Simulation summary

compound, space group, case, method, remark, computed bandgap energy [eV], observed
SiSn, No. 166, -, DFT-PBE, -, 0.0, -
GeSc2Te4, No. 67, -, PBE0, -, 1.1, -
GeSiO4, Ima2, -, DFT (r2SCAN), -, 4.9, -
Sr2ZrTiO6, No. 99, -, hybrid DFT (HSE06), -, 4.2, -
NbTiIr4, No. 216, same cell size and shape as ZrTiIr4, DFT-PBE, -, 0.0, -
Mn2Sb2Te5, P-3m1, spins ferromagnetic, DFT (LDA), -, 0.0, -
rock-salt lanthanum monoantimonide, -, "(001)-plane biaxial strain: +2%, cell clamped out of plane", DFT-PBE, -, 0.0, "unstrained LaSb (NaCl type, Fm-3m): band gap 0 eV (a metal, no gap)"
elpasolite Cs2LiLaCl6, Fm-3m, at 2 GPa, HSE06@PBE, doubtful: the result may have an error that comes from the set-up or the analysis, 8.4, -